{"formula": "SrMgScCd", "case": "(110) film, about 8 Å thick, with La for the outermost Sr", "xc": "DFT-LDA", "vacuum work function [eV]": 3.64}
{"formula": "PtNiGeSi", "sg": "P21", "case": "(100) face, 14.6 Å thick layer", "xc": "AM05", "vacuum work function [eV]": 4.60}
{"formula": "MgCuSe2", "sg": "Pmn21", "case": "(100) face, 8.0 Å thick layer", "xc": "DFT (PBEsol)", "vacuum work function [eV]": 5.83}
{"formula": "Mg2PtSi", "sg": "P63/mmc", "case": "(10-10) face, 7.4 Å thick layer", "xc": "DFT (PBEsol)", "vacuum work function [eV]": 3.71}
{"formula": "L10 NiCu", "sg": "P4/mmm", "case": "(110) face, 14.0 Å thick layer", "xc": "DFT (PBEsol)", "vacuum work function [eV]": 4.98}
{"formula": "ordered W0.75Mo0.25Si2", "sg": "Cmmm", "case": "(010) face, 11.8 Å thick layer", "xc": "r2SCAN meta-GGA", "vacuum work function [eV]": 4.61}
{"formula": "ordered W0.5Mo0.5", "case": "(010) thin film, ≈9-Å-thick layer, film plane {110} in the underlying cubic frame", "xc": "DFT-LDA", "vacuum work function [eV]": 4.98}
{"formula": "HfTiTaN3", "sg": "P3m1", "case": "(11-20) face, 4.6 Å thick layer", "xc": "DFT-LDA", "vacuum work function [eV]": 3.99}
{"formula": "WGeSi", "sg": "I4mm", "case": "(110) face, 11.6 Å thick layer", "xc": "revPBE", "vacuum work function [eV]": 4.24}
{"formula": "OsO2", "sg": "P42/mnm", "case": "(001) surface, 11.2 Å film", "xc": "DFT (PBEsol)", "vacuum work function [eV]": 4.16}
{"formula": "IrO2", "case": "(100) thin film, ~9 Å thick, outermost O replaced by Se", "xc": "DFT (PBE)", "vacuum work function [eV]": 4.93}
{"formula": "ScGe2SbSe5", "case": "Sn(Sb) in a sheet, 1 out of 4", "xc": "DFT (PBEsol)", "remark": "doubtful", "vacuum work function [eV]": 6.28}
{"formula": "TeSe", "sg": "P4/mmm", "case": "(110) face, 11.5 Å thick layer", "xc": "DFT (PBEsol)", "vacuum work function [eV]": 4.90}
{"formula": "PdTeSe", "sg": "P3m1", "case": "(11-20) face, 7.8 Å thick layer", "xc": "DFT (PBE)", "vacuum work function [eV]": 4.67}
{"formula": "GeCrTe3", "case": "neutral Te(Cr) in a sheet, cell size N_atoms = 30", "xc": "DFT (PBE)", "vacuum work function [eV]": 4.42}
{"formula": "LaPd2Ge2", "sg": "I4/mmm", "case": "(100) face, 8.8 Å thick layer", "xc": "PBEsol+SOC", "vacuum work function [eV]": 4.06}
{"formula": "Ni3S2", "case": "(10-11) film, about 12 Å thick, with Mg for the outermost Ni", "xc": "r2SCAN+rVV10", "vacuum work function [eV]": 4.46}
{"formula": "Ge3C", "sg": "P-6m2", "case": "(11-20) face, 3.6 Å thick layer", "xc": "revPBE", "vacuum work function [eV]": 4.25}
{"formula": "ordered MnP0.5As0.5", "sg": "Pmc21", "case": "(010) face, 17.7 Å thick layer", "xc": "DFT (PBEsol)", "vacuum work function [eV]": 3.77}
{"formula": "Fe4Co", "sg": "C2/c", "case": "(001) face, 4.4 Å thick layer", "xc": "r2SCAN meta-GGA", "remark": "doubtful", "vacuum work function [eV]": 4.57}
{"formula": "ordered Ta0.5Nb0.5Al3", "sg": "C2/m", "case": "(010) face, 9.6 Å thick layer", "xc": "r2SCAN meta-GGA", "vacuum work function [eV]": 4.40}
{"formula": "PtCu", "sg": "R-3m", "case": "(10-11) face, 4.6 Å thick layer", "xc": "DFT (PBE)", "vacuum work function [eV]": 5.46}
{"formula": "CuSnS2", "sg": "P4mm", "case": "freestanding sheet, 3 monolayers", "xc": "rev-vdW-DF2", "remark": "doubtful", "vacuum work function [eV]": 5.77}
{"formula": "ordered Zr0.5Ti0.5Si2", "sg": "F222", "case": "(110) face, 8.6 Å thick layer", "xc": "DFT (PBE)", "vacuum work function [eV]": 3.98}